LaRu2Sb2, (101) film, about 8 Å thick (on the ordered crystal's own axes), with Bi for the outermost Sb
functional: optB86b-vdW
WF: 4.43 eV

ScTi₇In₂C₄P₂ (P3m1, #156), intermediate pair
functional: HISS
remark: doubtful: it includes the strain energy of another functional's geometry
E_int of the pair (< 0 for attraction): 0.330 eV

quadruple perovskite BiMn₇O₁₂ (Cm, #8), V_Mn (q = 0) center (site 3 of 5), 40-atom supercell, elemental reference states
functional: DFT-PBEsol
defect formation enthalpy ΔH_f: 2.02 eV

BaSr₃O₈ (Pmm2, #25)
functional: SevenNet-0 (machine-learned potential)
cell volume per atom: 19.1 Å3/atom